Computed values

We ran r²SCAN on the (11-20) surface of trigonal ordered In0.5Ga0.5Sb (space group P3m1) (4.5 Å slab) and found that its electron affinity is 3.74 eV.
We ran HSE06 on the (0001) surface of h-MgO (space group P63/mmc) (6.3 Å film) and found that its electron affinity is 1.94 eV. Experimentally, MgO (rocksalt, Fm-3m) has an electron affinity of 0.85 eV (300 K).